LDA run on AlGaZnO4 (space group R3m) (remark: doubtful) finished: hole mass (harmonic mean over directions) = 1.233 m_e
r2SCAN run on SnGeSi6O16 (space group C2/m) finished: hole mass (harmonic mean over directions) = 1.294 m_e, energy of mixing from SnSi3O8 and GeSi3O8 in the C2/m structure = 12.83 meV/atom
PBE run on Ca2CrWO8 (space group I-4m2) finished: hole mass (harmonic mean over directions) = 7.001 m_e, shear modulus (Hill average) = 26.96 GPa, Young's modulus (Hill average) = 71.66 GPa, highest zone-centre vibration of the computed cell = 943.8 cm⁻¹, energy of mixing from CaCrO4 and CaWO4 in the I41/amd structure = 0.601 meV/atom
PBE run on AgBiMo2O8 (space group I-4) (remark: doubtful) finished: hole mass (harmonic mean over directions) = 5.481 m_e
PBEsol run on CsRbLiInCl6 (space group F-43m) (remark: doubtful) finished: hole mass (harmonic mean over directions) = 1.317 m_e
PBE+D3(BJ) run on WMoSe4 (space group Pmmn) finished: hole mass (harmonic mean over directions) = 0.894 m_e
PBEsol run on Cd3HgS4 (space group Cm) finished: hole mass (harmonic mean over directions) = 0.223 m_e
LDA run on ScBiSb2Te6 (space group Cm), two-dimensional structure, 1 ML finished: hole mass (harmonic mean over directions) = 0.861 m_e
r2SCAN+rVV10 run on CrOCl (space group Pmmn) finished: hole mass (harmonic mean over directions) = 1.080 m_e, largest spin moment on one atom = 2.912 μB
vdW-DF-cx run on HfSn3Si2Ge2O16 (space group Pmm2) finished: hole mass (harmonic mean over directions) = 1.488 m_e
LDA (VWN) run on In2SeS (space group P-3m1) finished: hole mass (harmonic mean over directions) = 0.118 m_e
r2SCAN run on Hg2ZnTe3 (space group Imm2) (remark: doubtful: the gap is so narrow that the bands may be inverted) finished: hole mass (harmonic mean over directions) = 0.057 m_e
WC run on Al2InF9 (space group P-3m1) (remark: doubtful) finished: hole mass (harmonic mean over directions) = 2.598 m_e
PBE run on zinc-blende ScN (space group F-43m) (remark: doubtful) finished: hole mass (harmonic mean over directions) = 1.760 m_e
r2SCAN+D3(BJ) run on Sb2Te3 (space group R-3m), two-dimensional structure, 3 ML finished: hole mass (harmonic mean over directions) = 0.120 m_e
GLLB-SC run on ZrSSe (space group P3m1), two-dimensional structure, 3 ML finished: hole mass (harmonic mean over directions) = 0.270 m_e
PBE+D3(BJ) run on AlGaCl6 (space group C2) finished: hole mass (harmonic mean over directions) = 1.714 m_e
r2SCAN+D3(BJ)-ATM run on In4P2AsSb (space group Pmm2) (remark: doubtful: the gap is so narrow that the bands may be inverted) finished: hole mass (harmonic mean over directions) = 0.066 m_e
PBEsol run on Ag3NbTeS3 (space group R3m) finished: hole mass (harmonic mean over directions) = 0.610 m_e, shear modulus (Hill average) = 14.18 GPa, Young's modulus (Hill average) = 36.44 GPa, highest zone-centre vibration of the computed cell = 388.8 cm⁻¹, Poisson's ratio (Hill average) = 0.285, longitudinal speed of sound in a polycrystal = 3.091 km/s
rev-vdW-DF2 run on AlCl3 (space group C2/m) finished: hole mass (harmonic mean over directions) = 1.510 m_e
LDA+U run on CdMnCl4 (space group C2/m) (remark: doubtful) finished: hole mass (harmonic mean over directions) = 1.323 m_e
PBEsol run on WMoS2Se2 (space group Cm) finished: hole mass (harmonic mean over directions) = 0.778 m_e
PBEsol run on SnGeSi2O8 (space group Pm) finished: hole mass (harmonic mean over directions) = 1.371 m_e, shear modulus (Hill average) = 142.8 GPa, Young's modulus (Hill average) = 358.9 GPa, highest zone-centre vibration of the computed cell = 874.8 cm⁻¹, energy of mixing from GeSiO4 and SnSiO4 in the Pmn21 structure = 16.33 meV/atom, Poisson's ratio (Hill average) = 0.257
LDA run on Tl4O3 (space group P21/m), two-dimensional structure, 2 ML finished: hole mass (harmonic mean over directions) = 0.713 m_e